Simulation summary

Compound & Space group & Functional & Remark & Result \\
\hline
Cd(OH)F & P212121 & HSE06 hybrid DFT & - & calculated least direct gap 3.87 eV; calculated band gap with spin-orbit coupling 3.78 eV \\
qatranaite (CaZn2(OH)6·2H2O) & - & r2SCAN meta-GGA & - & distance to the next valence band 0.00 eV \\
CuZnNiF6 & P42nm & r2SCAN+U shifted to the HSE06 gap & - & refractive index at long wavelengths 1.52; electronic permittivity 2.32; refractive index at 589 nm 1.53; birefringence at long wavelengths 0.003; birefringence at 589 nm 0.002; Abbe number 67 \\
trigonal Tl3As2F9 & P-3m1, #164 & r2SCAN meta-GGA & - & energy above hull 78 meV/atom; cohesive energy 3.47 eV/atom; density 5.82 g/cm³; formation energy with spin-orbit coupling -2.007 eV/atom \\
orthorhombic Cs2CoO3 & Cmce, #64 & r2SCAN+U shifted to the HSE06 gap & - & refractive index at long wavelengths 1.93; electronic permittivity 3.72; refractive index at 589 nm 2.04; birefringence at long wavelengths 0.021; birefringence at 589 nm 0.022; Abbe number 9.2 \\
Ni7Pd5 & C2/m & r2SCAN meta-GGA & - & elastic constant (C44) 63.8 GPa; elastic constant (C55) 32.0 GPa; elastic constant (C66) 87.6 GPa; elastic constant (C15) -5.3 GPa; elastic constant (C25) 0.3 GPa; elastic constant (C35) 3.4 GPa \\
Ta2Ru5AlB2 & P4/mbm & r2SCAN meta-GGA & - & states at the Fermi level 0.38 per eV per atom \\
KNdW2O8 & C2/m & HSE06 hybrid DFT & 4f levels left out & calculated band gap 5.2 eV \\